zinc(II) oxide, O-site N, charge q = 0, spin moment 1 μ$_{B}$, n$_{def}$ = 1×10²⁰ cm⁻³, orientationally averaged; r²SCAN + T-matrix and Boltzmann transport (remark: this method missed its lab check; leaves out scattering by the defect's spin or reorientation; the change in the bonds probably reaches beyond the atoms calculated); lattice thermal conductivity at 200 K: 66.1 W/(m K); lattice thermal conductivity at 400 K: 30.0 W/(m K); lattice thermal conductivity at 600 K: 18.6 W/(m K)
alpha-Al2O3 (R-3c), Cr on Al's site, charge -1, 4 unpaired electrons, no free-carrier scattering, 1e20 defects/cm³, averaged over directions; PBEsol (partly with r²SCAN force constants) + T-matrix and Boltzmann transport (remark: the same calculation in r2SCAN missed its lab check on dopants that give free carriers; the defect's scattering is probably a little low; leaves out scattering by the defect's spin or reorientation; sensitive to a small gap between the defect's levels); lattice thermal conductivity at 200 K: 48.2 W/(m K); lattice thermal conductivity at 400 K: 21.3 W/(m K); lattice thermal conductivity at 600 K: 14.3 W/(m K)
rhombohedral indium gallium zinc oxide (No. 160), In-site Co, ordered supercell, q = +1, 1 unpaired e⁻, free carriers excluded as phonon scatterers, 1×10²⁰ defects/cm³, averaged over all directions; PBEsol (partly with r²SCAN force constants) + T-matrix and Boltzmann transport (remark: the same calculation in r2SCAN missed its lab check on dopants that give free carriers; the defect's scattering is probably a little low; leaves out scattering by the defect's spin or reorientation; the change in the bonds probably reaches beyond the atoms calculated; the real, disordered material conducts heat much less well; sensitive to a small gap between the defect's levels); lattice thermal conductivity at 200 K: 32.5 W/(m K); lattice thermal conductivity at 400 K: 14.4 W/(m K); lattice thermal conductivity at 600 K: 9.34 W/(m K)